Ag at the bcc Mo Σ5(001) twist boundary, sitting substitutionally on Mo positions, solute excess counted as 2.01 solute atoms per nm² by r2SCAN meta-GGA -> d_min(Ag-Mo) 2.58 Å, net Bader charge of the Ag solute atom -0.66 e, solute-induced expansion normal to the boundary (relative to the clean boundary) 0.04 Å